According to r2SCAN, Cu3AsS4 (P-43m) (remark: In frozen waves, with the same functional and other k-points, the mode nearest to the one at 270 cm⁻¹ lies at 257, so that frequency is doubtful) has a pressure coefficient dω/dp of the highest optical phonon of 6.0 cm-1/GPa, a mode Grüneisen parameter γ(ω_max) of 1.52 and a bulk modulus B of 82 GPa. At the r2SCAN level, melilite-type Ba2ZnGe2O7 shows a pressure coefficient dω/dp of the highest optical phonon of 9.1 cm-1/GPa, a mode Grüneisen parameter γ(ω_max) of 0.91, a minimum mode Grüneisen parameter for frequencies at or above 50 cm-1 of 0.21 and a bulk modulus B of 84 GPa. According to r2SCAN, Cs2Cu3ZrF12 (R-3m) has a pressure coefficient dω/dp of the highest optical phonon of 7.3 cm-1/GPa, a mode Grüneisen parameter γ(ω_max) of 0.49, a minimum mode Grüneisen parameter for frequencies at or above 50 cm-1 of -0.7 and a bulk modulus B of 38 GPa. According to r2SCAN, ScNi4Au (F-43m) has a pressure coefficient dω/dp of the highest optical phonon of 4.5 cm-1/GPa, a mode Grüneisen parameter γ(ω_max) of 2.24, a minimum mode Grüneisen parameter for frequencies at or above 50 cm-1 of 1.2 and a bulk modulus B of 176 GPa.